DFT results

At the revPBE level, ScTaO4 (space group Cmc21) (+3% biaxial strain in the (001) plane) shows a computed band gap of 3.07 eV. According to GGA-PBE, TaWS4 (space group P-6m2) (+2% biaxial strain in the (0001) plane, other dimensions held) has a density of states within about 0.2 eV of the Fermi level of 0.399 states/eV per atom.